## hexagonal ditungsten nitride [P6_3/mmc]
r²SCAN results
field gradient Vzz at N: 0.71 10²¹ V/m²
asymmetry η of the gradient at N: 0.00
frequency of ¹⁴N's highest NQR line: 0.262 MHz